First-principles data

1. missing O atom with 2 F atoms added, near the boundary of amorphous HfO2 on amorphous InGaZn4O7, 0.9 Å deep in a-InGaZn4O7, measured from interface 2: r²SCAN (remark: one site in one model; shallow levels aren't counted) stable charge state across the a-InGaZn4O7 band gap 0.00 e
2. LaCl3⁻ formation through loss of neutral PH3 in DEA to gaseous LaCl3(PH3): B2GP-PLYP-D3(BJ)//ωB97X-D3(BJ) (remark: not checked against measurements) 0 K thermochemical limit for the reaction -0.66 eV
3. gaseous VCp, name: (cyclopentadienyl)vanadium: B2GP-PLYP-D3(BJ)//ωB97X-D3(BJ) (remark: this method's mean absolute error is over its lab check's limit) adiabatic ionization energy 5.63 eV
4. wurtzite AlN with 16.7% La on the cation sublattice, the La atoms occupying only every other basal plane, Al40La8N48 cell at its equilibrium lattice parameters: r2SCAN+rVV10 piezoelectrically stiffened longitudinal sound velocity along the c axis 8.92 km s⁻¹
5. surface reaction cyclo[C(CHCH)CHCHCHCH](ads) → cyclo[C(CHC)CHCHCHCH](ads) + H(ads) on Co(0001): optB88-vdW//rev-vdW-DF2 (remark: the same calculation in rev-vdW-DF2 missed its lab check) intrinsic activation energy of the surface step, from the adsorbed reactant 0.51 eV
6. SiCl3OCH(CH3)2(a) → SiCl2OCH(CH3)2(a) + Cl(a) step on the C49-TiSi2(021) slab terminated by Si (bulk cell with a < c < b): r2SCAN+rVV10//rev-vdW-DF2 (remark: not checked against measurements) reaction energy with each species adsorbed separately -1.26 eV
7. Si-N cleavage reaction in silicon nitride wet etching by aqueous HF2⁻ (model cluster Si(NH2)(OH)2-NH2), 3 additional explicit water molecules, 1 M etchant, associative pathway, not the lowest path found: ωB97M-V/C-PCM//B3LYP-D4 (remark: this method missed its lab check; ωB97M-V's Si-N barriers are far below those from measured etch rates) free energy of activation ΔG_act (25 °C, max. rise from reactants or any prior minimum) 53.2 kJ mol⁻¹
8. decomposition of adsorbed Ta(CH3CH(CH2)CH3)I4 into adsorbed TaI4 and adsorbed CH3CH(CH2)CH3 on the Al-terminated (110) surface of Al3Ta: rev-vdW-DF2 (remark: this method puts whole depositions too far uphill) reaction energy with each species adsorbed separately -1.10 eV